First-principles data

TiGeO4 in Cmmm (under biaxial strain of -1% in the (100) plane) was studied in PW91, where its elastic strain energy equals 4.117 meV/atom and its direction-averaged in-plane stress σip (positive for tension) equals -6.038 GPa.
Within r2SCAN, Ge3Hf3N8 in P-6 (under biaxial strain of -3% in the (0001) plane, other dimensions fixed) is found to have an average distance from each atom to its closest neighbor of 1.877 Å, a smallest first-neighbour distance of germanium of 1.812 Å and a d_max from Ge to its first coordination shell of 1.894 Å.